Computed values

Calculations on CTe₂ (space group Pbcn, No. 60) ((001) plane strained biaxially by +2.4%) with r²SCAN+D3(BJ) (remark: doubtful) yield a CBM effective mass of 0.85 m0.

Calculations on C5H5I3GaN (space group P21/c) with DFT-LDA yield a CBM effective mass of 6.05 m0.

Calculations on Mg₆FeS₆O₂ (space group I4/mmm, No. 139) with HSE03 yield a calculated energy band gap of 0.84 eV.

With r2SCAN meta-GGA, we obtain for Pb₂Sn₂HgS₅ (space group Cm, No. 8) (Cm ordered phase, 38% dissimilar pairs) a formation enthalpy of -0.47 eV per atom.

With v2-sregTM, we obtain for La5Ag4Cd (space group P4/mmm) (+2% biaxial strain in the (001) plane) a density of electronic states g(E) within roughly 0.2 eV on either side of the Fermi level of 1.202 states/eV per atom.

With DFT (PBEsol), we obtain for Rb₂PdHg₂Cl₈ (space group C2/m, No. 12) (remark: doubtful) a CBM effective mass of 1.58 m0.

With HISS, we obtain for LaMo2SiGeC (space group P4mm) a calculated energy band gap of 0.00 eV.

Calculations on LaAgSeSO₈ (space group P3m1, No. 156) with evGW@r²SCAN yield a calculated energy band gap of 7.07 eV.

Calculations on W2VSnS8 (space group Imm2) with rev-vdW-DF2 yield a ρ of 5.800 g/cm3, a mean nearest-neighbour distance of 2.423 Å, a cell length a of 3.262 Å, a unit-cell edge length b of 24.36 Å, a cell parameter along the c axis of 5.721 Å and a mean distance between the tin site and the 6 closest atoms of 2.554 Å.

Calculations on C₄₆H₄₄N₆Se₂ (space group P1̄, No. 2) with PBEsol+D3 yield a calculated lowest direct band-gap energy E_dir of 0.839 eV.

With MS2, we obtain for HfZrSi₂O₈ (space group Pm, No. 6) (remark: doubtful: it includes the strain energy of another functional's geometry) a formation enthalpy of -3.14 eV per atom.

With DFT (PBEsol), we obtain for TeS (space group P1, No. 1) (under 2 GPa) a calculated energy band gap of 0.36 eV.